## low-density a-InGaZnO4 (ρ = 4.75 g/cm³), Zn atom (with a share of the trapped electrons; neighbours O at 1.92 and 1.93 Å; nearest metal In at 2.51 Å; 4.99 Å from the defect) at interstitial H (charge -1; as a hydroxyl; nearest metals Ga at 2.4 Å, In at 2.5 Å, Zn at 2.7 Å, In at 2.9 Å and In at 3.0 Å)
r²SCAN results
remark: not checked against measurements; a learned potential made the glass; metals trap two of the electrons, and in HSE06 such forms are almost never as stable as charge +1; without the cell's charged background, about 0.2 eV higher per unit of positive charge; with the core hole its sign may differ
ΔEB(Zn 1s, initial state) with respect to the pristine-film Zn average: 0.72 eV
initial-state contribution to the Zn 1s binding energy shift, referenced to the same atom with no defect present: 0.83 eV